Computed values

NbWSi4 (P4/mmm) / DFT (PBE) / volume: 14.2 Å³ per atom